Calculated properties

monoclinic ordered HgGeP0.5As1.5 (Pc); mBEEF (remark: doubtful: it includes the strain energy of another functional's geometry); energy relative to the C2 order with 50% unlike pairs: 0.347 meV/atom
monoclinic KBe4As2P (C2/m); HSE; calculated smallest direct gap: 1.649 eV
Cs2Au2HfSe4 (C222), on the lattice of Cs2Ag2HfSe4; GGA-PBEsol; transverse speed of sound in a polycrystal: 1.446 km/s; elastic Debye temperature: 153.1 K
BaSnHf2O6 (Fm-3m); GGA-PBEsol; volume: 14.1 Å³ per atom
cubic Mg6SnO8 (Fm-3m), under biaxial strain of -1.5% in the (001) plane; r²SCAN; calculated band gap: 4.68 eV
tetragonal MgPt5Pd2 (I4/mmm); SOGGA11; volume: 15.1 Å³ per atom
tetragonal NiCo2Ge2 (P4/mbm); r²SCAN; volume: 11.9 Å³ per atom
monoclinic Ni4In2SnSb (Pm); HSEsol; density of states within about 0.2 eV of the Fermi level: 0.334 states/eV per atom
tetragonal ordered Cs0.5K0.5CuC2 (P4/mmm), under biaxial strain of +0.5% in the (001) plane; r²SCAN; calculated smallest direct gap: 1.957 eV
tetragonal Ag5Sn2 (P4/mmm); GGA-PBEsol; bulk modulus: 87 GPa
monoclinic ordered Na0.5Li0.5VSe1.5S0.5 (C2/m); r2SCAN+D3(BJ); volume: 16.9 Å³ per atom
Sr2TaPt4Si3 (P-4m2); GGA-PBEsol; formation energy: -0.82 eV per atom
cubic ZrRuCoAl (F-43m), at the lattice parameters of ZrRuCoGa; HSE (remark: doubtful); calculated band gap: 0.68 eV
tetragonal Cd2ZnS2Se (I4mm); LDA; volume: 18.7 Å³ per atom
tetragonal Cd3MnS3Se (P4/mmm); r²SCAN (remark: not the ground state); magnetic moment: 0.62 μB per atom
tetragonal Ce2Ir3PdSi4 (P-4m2), at a pressure of 5 GPa; r²SCAN (remark: doubtful: the average over energy may be far from the value at the Fermi level itself, and can even change the other way); density of states within about 0.2 eV of the Fermi level: 0.777 states/eV per atom